DFT results

We ran rev-vdW-DF2//r2SCAN+rVV10 on initially bare α-quartz SiO2(0001), closed by siloxane bridges, after replacing 4.9 O per nm² by S (1.44 nm² cell) and found that its shift of the vacuum level from the unmodified surface (against the potential deep in the slab) is -0.03 eV. We ran r2SCAN+rVV10 on initially bare rutile SnO2(110), after replacing 2.3 O per nm² by S (1.29 nm² cell) (remark: sensitive to the slab's thickness) and found that its shift of the vacuum level from the unmodified surface (against the potential deep in the slab) is 0.10 eV.